{"compound": "amorphous Hf-Ta-O (cation ratio Hf:Ta = 61:39)", "method": "r²SCAN+rVV10", "remark": "a learned potential made the glass; this method failed its lab check; its conductivities tend to be low", "κ_AF at 300 K [W/m-K]": 0.787, "thermal diffusivity at 300 K [mm²/s]": 0.320}
{"compound": "amorphous Hf67La33 oxynitride with 36% N", "method": "r²SCAN+rVV10", "remark": "a learned potential made the glass; this method failed its lab check; its conductivities tend to be low", "κ_AF at 300 K [W/m-K]": 0.755, "thermal diffusivity at 300 K [mm²/s]": 0.334}
{"compound": "amorphous Al-Si-O (cation ratio Al:Si = 80:20)", "method": "r²SCAN+rVV10", "remark": "a learned potential made the glass; this method failed its lab check; its conductivities tend to be low", "κ_AF at 300 K [W/m-K]": 1.34, "thermal diffusivity at 300 K [mm²/s]": 0.576}
{"compound": "amorphous Hf-Al-O (cation ratio Hf:Al = 55:45)", "method": "r²SCAN+rVV10", "remark": "a learned potential made the glass; this method failed its lab check; its conductivities tend to be low", "κ_AF at 300 K [W/m-K]": 0.897, "thermal diffusivity at 300 K [mm²/s]": 0.350}
{"compound": "amorphous C:H (7 at.% H, 2.508 g/cc)", "method": "r²SCAN+rVV10", "remark": "a learned potential made the glass; this method failed its lab check; its conductivities tend to be low", "κ_AF at 300 K [W/m-K]": 1.84, "thermal diffusivity at 300 K [mm²/s]": 0.970}
{"compound": "amorphous Si50C36N14 at 2.302 g/cm³", "method": "r²SCAN+rVV10", "remark": "a learned potential made the glass; this method failed its lab check; its conductivities tend to be low", "κ_AF at 300 K [W/m-K]": 0.959, "thermal diffusivity at 300 K [mm²/s]": 0.546}
{"compound": "amorphous Si26.4La13O36.9N23.6", "method": "r²SCAN+rVV10", "remark": "a learned potential made the glass; this method failed its lab check; its conductivities tend to be low", "κ_AF at 300 K [W/m-K]": 0.708, "thermal diffusivity at 300 K [mm²/s]": 0.357}
{"compound": "amorphous Hf22.4Si13.8O46.6N17.2", "method": "r²SCAN+rVV10", "remark": "a learned potential made the glass; this method failed its lab check; its conductivities tend to be low", "κ_AF at 300 K [W/m-K]": 0.667, "thermal diffusivity at 300 K [mm²/s]": 0.294}
{"compound": "amorphous Si38H35C27 at 2.136 g/cm³", "method": "r²SCAN+rVV10", "remark": "a learned potential made the glass; the alloy has partly unmixed; this method failed its lab check; its conductivities tend to be low", "κ_AF at 300 K [W/m-K]": 0.723, "thermal diffusivity at 300 K [mm²/s]": 0.387}
{"compound": "amorphous Te-Ge (36 at.% Ge, balance Te)", "method": "r²SCAN+rVV10", "remark": "a learned potential made the glass; this method failed its lab check; its conductivities tend to be low", "κ_AF at 300 K [W/m-K]": 0.144, "thermal diffusivity at 300 K [mm²/s]": 0.119}
{"compound": "amorphous Ta-La-O (cation ratio Ta:La = 73:27)", "method": "r²SCAN+rVV10", "remark": "a learned potential made the glass; this method failed its lab check; its conductivities tend to be low", "κ_AF at 300 K [W/m-K]": 0.635, "thermal diffusivity at 300 K [mm²/s]": 0.295}
{"compound": "amorphous ZTO (Sn:Zn = 52:48)", "method": "r²SCAN+rVV10", "remark": "a learned potential made the glass; this method failed its lab check; its conductivities tend to be low", "κ_AF at 300 K [W/m-K]": 0.807, "thermal diffusivity at 300 K [mm²/s]": 0.314}
{"compound": "amorphous Se-Ge-As (32 at.% Ge and 7 at.% As, balance Se)", "method": "r²SCAN+rVV10", "remark": "a learned potential made the glass; this method failed its lab check; its conductivities tend to be low", "κ_AF at 300 K [W/m-K]": 0.163, "thermal diffusivity at 300 K [mm²/s]": 0.124}
{"compound": "amorphous Si-B-Ca-Al-O (cation ratio Si:B:Ca:Al = 54:23:18:5)", "method": "r²SCAN+rVV10", "remark": "a learned potential made the glass; this method failed its lab check; its conductivities tend to be low", "κ_AF at 300 K [W/m-K]": 0.764, "thermal diffusivity at 300 K [mm²/s]": 0.421}
{"compound": "Si0.74H0.2N0.06 glass (density 2.265 g/cm³)", "method": "r²SCAN+rVV10", "remark": "a learned potential made the glass; this method failed its lab check; its conductivities tend to be low", "κ_AF at 300 K [W/m-K]": 0.627, "thermal diffusivity at 300 K [mm²/s]": 0.351}
{"compound": "amorphous Si-Al-O (cation ratio Si:Al = 61:39)", "method": "r²SCAN+rVV10", "remark": "a learned potential made the glass; this method failed its lab check; its conductivities tend to be low", "κ_AF at 300 K [W/m-K]": 0.918, "thermal diffusivity at 300 K [mm²/s]": 0.508}
{"compound": "amorphous Si85Sr15 oxide", "method": "r²SCAN+rVV10", "remark": "a learned potential made the glass; this method failed its lab check; its conductivities tend to be low", "κ_AF at 300 K [W/m-K]": 0.793, "thermal diffusivity at 300 K [mm²/s]": 0.452}
{"compound": "amorphous Al-Mg-Zr-O (cation ratio Al:Mg:Zr = 80:14:6)", "method": "r²SCAN+rVV10", "remark": "a learned potential made the glass; this method failed its lab check; its conductivities tend to be low", "κ_AF at 300 K [W/m-K]": 1.42, "thermal diffusivity at 300 K [mm²/s]": 0.574}
{"compound": "amorphous Sb-Te-Sn (36 at.% Te and 12 at.% Sn, balance Sb)", "method": "r²SCAN+rVV10", "remark": "a learned potential made the glass; this method failed its lab check; its conductivities tend to be low", "κ_AF at 300 K [W/m-K]": 0.185, "thermal diffusivity at 300 K [mm²/s]": 0.153}
{"compound": "amorphous ZTO (Sn:Zn = 73:27)", "method": "r²SCAN+rVV10", "remark": "a learned potential made the glass; this method failed its lab check; its conductivities tend to be low", "κ_AF at 300 K [W/m-K]": 0.817, "thermal diffusivity at 300 K [mm²/s]": 0.324}
{"compound": "amorphous Te-Ag (11 at.% Ag, balance Te)", "method": "r²SCAN+rVV10", "remark": "a learned potential made the glass; this method failed its lab check; its conductivities tend to be low", "κ_AF at 300 K [W/m-K]": 0.164, "thermal diffusivity at 300 K [mm²/s]": 0.135}
{"compound": "amorphous Ga27Ge5Se68", "method": "r²SCAN+rVV10", "remark": "a learned potential made the glass; this method failed its lab check; its conductivities tend to be low", "κ_AF at 300 K [W/m-K]": 0.170, "thermal diffusivity at 300 K [mm²/s]": 0.120}
{"compound": "amorphous Nb-Ta-Ti-Te-O (cation ratio Nb:Ta:Ti:Te = 51:17:12:20)", "method": "r²SCAN+rVV10", "remark": "a learned potential made the glass; this method failed its lab check; its conductivities tend to be low", "κ_AF at 300 K [W/m-K]": 0.708, "thermal diffusivity at 300 K [mm²/s]": 0.328}
{"compound": "amorphous S-Ge-Si (39 at.% Ge and 11 at.% Si, balance S)", "method": "r²SCAN+rVV10", "remark": "a learned potential made the glass; this method failed its lab check; its conductivities tend to be low", "κ_AF at 300 K [W/m-K]": 0.240, "thermal diffusivity at 300 K [mm²/s]": 0.160}
{"compound": "amorphous Te-Ge-Sb (34 at.% Ge and 19 at.% Sb, balance Te)", "method": "r²SCAN+rVV10", "remark": "a learned potential made the glass; this method failed its lab check; its conductivities tend to be low", "κ_AF at 300 K [W/m-K]": 0.159, "thermal diffusivity at 300 K [mm²/s]": 0.125}
{"compound": "amorphous Al45Sr27Si23Ba5 oxynitride with 32% N", "method": "r²SCAN+rVV10", "remark": "a learned potential made the glass; this method failed its lab check; its conductivities tend to be low", "κ_AF at 300 K [W/m-K]": 0.756, "thermal diffusivity at 300 K [mm²/s]": 0.376}
{"compound": "amorphous Sb39Ge8Te53", "method": "r²SCAN+rVV10", "remark": "a learned potential made the glass; this method failed its lab check; its conductivities tend to be low", "κ_AF at 300 K [W/m-K]": 0.160, "thermal diffusivity at 300 K [mm²/s]": 0.136}
{"compound": "amorphous Zn76Hf24 oxide", "method": "r²SCAN+rVV10", "remark": "a learned potential made the glass; this method failed its lab check; its conductivities tend to be low", "κ_AF at 300 K [W/m-K]": 0.741, "thermal diffusivity at 300 K [mm²/s]": 0.280}
{"compound": "amorphous Al20.1Si20.1O38.9N20.9", "method": "r²SCAN+rVV10", "remark": "a learned potential made the glass; this method failed its lab check; its conductivities tend to be low", "κ_AF at 300 K [W/m-K]": 1.26, "thermal diffusivity at 300 K [mm²/s]": 0.583}
{"compound": "amorphous Se-Sb-Ag (43 at.% Sb and 7 at.% Ag, balance Se)", "method": "r²SCAN+rVV10", "remark": "a learned potential made the glass; this method failed its lab check; its conductivities tend to be low", "κ_AF at 300 K [W/m-K]": 0.174, "thermal diffusivity at 300 K [mm²/s]": 0.129}
{"compound": "amorphous Hf70La30 oxynitride with 50% N", "method": "r²SCAN+rVV10", "remark": "a learned potential made the glass; this method failed its lab check; its conductivities tend to be low", "κ_AF at 300 K [W/m-K]": 0.758, "thermal diffusivity at 300 K [mm²/s]": 0.338}
{"compound": "amorphous SiC6.5N0.833 (2.851 g/cc)", "method": "r²SCAN+rVV10", "remark": "a learned potential made the glass; the alloy has partly unmixed; this method failed its lab check; its conductivities tend to be low", "κ_AF at 300 K [W/m-K]": 1.65, "thermal diffusivity at 300 K [mm²/s]": 0.812}